compound	case	theory	energy difference ΔE with respect to the unstrained lattice [meV per atom]	mean biaxial stress (tension positive) [GPa]
chalcopyrite MgSiAs2	biaxially strained by -3% in the (110) plane, cell otherwise fixed	PET-OMat-S+D3(BJ) (machine-learned potential)	18.30	-4.478